Computed values

near-interface V_O, SiO$_{2}$ on Si-strained Si$_{0.75}$Ge$_{0.25}$(001), 2.0 Å into the amorphous SiO2 from interface 1, total charge 0, reaction: Si-Si + H2 → Si-H + H-Si | r2SCAN + harmonic transition-state theory (remark: one path at one site in one model; may include a change elsewhere in the stack; the reactants have a lower arrangement; only H's modes are counted; no tunnelling; not checked against measurements) | kinetic isotope effect on the forward rate, hydrogen over deuterium (at 125 °C) 2.3 | kinetic isotope effect on the forward rate, hydrogen over deuterium (at 400 °C) 2.2
a Si dangling bond (backed by two C and one N) near the interface of nitrided SiO2 on 4H-SiC(11-20), 0.6 Å into the 4H-SiC from interface 1, total charge +1, reaction: Si-H + H on an anion → bare Si + H2 | r2SCAN + harmonic transition-state theory (remark: one path at one site in one model; only H's modes are counted; no tunnelling; the same calculation in HSE06 missed its lab check) | kinetic isotope effect on the forward rate, hydrogen over deuterium (at 125 °C) 4.5 | kinetic isotope effect on the forward rate, hydrogen over deuterium (at 400 °C) 2.5 | kinetic isotope effect on the reverse rate, hydrogen over deuterium (at 125 °C) 1.8 | kinetic isotope effect on the reverse rate, hydrogen over deuterium (at 400 °C) 1.9
a regular O atom near the interface of amorphous Al2O3 on amorphous InGa3Zn2O8, 0.8 Å into the amorphous InGa3Zn2O8 from interface 2, total charge +1, reaction: O-H → H on another O, sought towards the channel's middle | r2SCAN + harmonic transition-state theory (remark: one path at one site in one model; an end point may not be fully relaxed; a higher saddle may be missing; the path dips below its start; the reactants have a lower arrangement; only H's modes are counted; no tunnelling; not checked against measurements) | kinetic isotope effect on the forward rate, hydrogen over deuterium (at 125 °C) 1.0 | kinetic isotope effect on the forward rate, hydrogen over deuterium (at 400 °C) 1.1
near-interface Si dangling bond with three O back-bonds at SiO$_{2}$/Si(111), 4.8 Å into the amorphous SiO2 from interface 2, total charge 0, reaction: Si• + H2 → Si-H + H | r2SCAN + harmonic transition-state theory (remark: one path at one site in one model; only H's modes are counted; no tunnelling; the same calculation in HSE06 missed its lab check) | kinetic isotope effect on the forward rate, hydrogen over deuterium (at 125 °C) 5.1 | kinetic isotope effect on the forward rate, hydrogen over deuterium (at 400 °C) 3.0 | kinetic isotope effect on the reverse rate, hydrogen over deuterium (at 125 °C) 2.1 | kinetic isotope effect on the reverse rate, hydrogen over deuterium (at 400 °C) 1.8